{"compound": "Lu13Pd6", "space_group": "Im-3", "method": "r²SCAN", "formation energy from the elements [eV atom⁻¹]": -0.5}